DFT results

We ran r2SCAN+rVV10 with HSE06 band edges on N(S) in Cs1 Dy1 S4 [No. 125] (remark: further charges may be stable; 4f levels left out) and found that its (1-/0) level relative to the valence band maximum is 0.70 eV and its (1-/0) level's depth below the conduction band minimum is 1.30 eV.